Computed values

Within r2SCAN+rVV10, GaSi2HS (P3m1) (remark: doubtful) is found to have a hole effective mass (harmonic mean over directions) of 0.295 m_0.